Simulation summary

Na2Zn2AsSb [#99], neutral Zn-on-Na antisite (Zn_Na) (9-fold site), vs. pure elements, 24 atoms/cell by PET-OMat-S (machine-learned potential) => defect formation energy 1.62 eV
GaAlAs2 [#8], neutral As monovacancy (V_As) (site 1 of 4), 32-atom supercell under -0.8% (100) biaxial strain ({0001} of the parent hexagonal lattice), pure-element chemical potentials by PET-OMat-S+D3(BJ) (machine-learned potential) => defect formation energy 3.18 eV
Nb2CN [#44], neutral N-on-C antisite (N_C), vs. pure elements, 32 atoms/cell by DFT (PBE) => defect formation energy -1.86 eV
Li2TaNbO6 [R3], neutral Nb-on-Li antisite (site 2 of 2), 40-atom cell, from the pure elements by SevenNet-l3i5 (machine-learned potential) => defect formation energy 2.65 eV
MoAl5 [#2], neutral Al monovacancy (V_Al) (next to 9 Al and 3 Mo), supercell of 36 atoms, under molybdenum-rich conditions by r2SCAN meta-GGA => defect formation energy 1.05 eV
α-tungsten diphosphide, neutral P monovacancy (V_P) (8-fold site), supercell of 36 atoms, under phosphorus-rich conditions by optB88-vdW (remark: doubtful: it includes the strain energy of another functional's geometry) => defect formation energy 1.93 eV
Ba2ZrSnO6 [#123], neutral O monovacancy (V_O) (next to 2 Sn), vs. pure elements, 30 atoms/cell by SevenNet-l3i5 (machine-learned potential) => defect formation energy 4.30 eV
GeSb2Se4 [#160], neutral Ge-on-Se antisite (Ge_Se) (next to 3 Ge), vs. pure elements, 28 atoms/cell by rev-vdW-DF2 => defect formation energy 1.56 eV
Sn2CGe [#115], neutral Sn-on-Ge antisite (Sn_Ge), vs. pure elements, 32 atoms/cell by PET-MAD-S 1.6 (machine-learned potential) => defect formation energy 0.70 eV
In2Ga2Se3Te [P1], neutral In-on-Ga antisite (next to 1 Ga and 3 Se), under +1% of biaxial strain in the (100) plane (on the ordered crystal's own axes), 32-atom cell, from the pure elements by DFT-LDA (remark: doubtful: it includes the strain energy of another functional's geometry) => defect formation energy -0.10 eV
MgZnSn2O6 [#146], neutral Zn monovacancy (V_Zn), vs. pure elements, 40 atoms/cell by MACE-MPA-0 (machine-learned potential) => defect formation energy 4.81 eV
Ge4SSe2Te [Pm], neutral Ge vacancy (next to 2 Se and 1 Te), 32-atom cell, from the pure elements by rSCAN (remark: doubtful: it includes the strain energy of another functional's geometry) => defect formation energy 0.96 eV
MoSi2-type FeAl2, neutral interstitial H atom (H_i), vs. pure elements, 27 atoms/cell by DFT (PBEsol) => defect formation energy 0.45 eV
ReSTe [I-4m2], neutral Re-on-S antisite, 24-atom cell, from the pure elements by DFT (PBE) => defect formation energy 5.21 eV
strontium hexaboride (SrB6) [#221], neutral Sr monovacancy (V_Sr), supercell of 56 atoms, under boron-rich conditions by optB88-vdW (remark: doubtful: it includes the strain energy of another functional's geometry) => defect formation energy 2.04 eV
SiSn [#216], neutral Sn monovacancy (V_Sn), supercell of 32 atoms, under tin-rich conditions by r2SCAN meta-GGA (remark: doubtful: it includes the strain energy of another functional's geometry) => defect formation energy 4.09 eV
In3Al3As2Sb4 [#156], neutral Al-on-In antisite (Al_In) (site 1 of 3), vs. pure elements, 48 atoms/cell by r2SCAN meta-GGA => defect formation energy -0.10 eV
GeSi5N8 [#6], neutral N monovacancy (V_N) (site 7 of 8), vs. pure elements, 28 atoms/cell by DFT (PBEsol) (remark: doubtful) => defect formation energy 3.49 eV
Ni3Ti-type HfPd3, neutral Pd-on-Hf antisite (Pd_Hf) (site 2 of 2), supercell of 32 atoms, under hafnium-rich conditions by r2SCAN meta-GGA => defect formation energy 4.50 eV
Ge3SiO8 [#71], neutral Si-on-Ge antisite (Si_Ge) (site 2 of 2), vs. pure elements, 36 atoms/cell by MACE-MPA-0 (machine-learned potential) => defect formation energy -2.84 eV
Sn4C3Ge [#160], neutral native C interstitial (C_i), vs. pure elements, 32 atoms/cell by DFT (PBE) => defect formation energy 1.21 eV
TaSiC2 [#160], neutral Ta monovacancy (V_Ta), vs. pure elements, 28 atoms/cell by r2SCAN meta-GGA => defect formation energy 3.39 eV
Pb3ZrTi2O9 [Pm], neutral Zr-on-Ti antisite (5-fold site), 30-atom cell, from the pure elements by DFT-LDA (remark: doubtful: it includes the strain energy of another functional's geometry) => defect formation energy -0.94 eV
Ta2AsP [#187], neutral Ta monovacancy (V_Ta), vs. pure elements, 36 atoms/cell by r2SCAN+SOC (remark: doubtful: it includes the strain energy of another functional's geometry) => defect formation energy 4.17 eV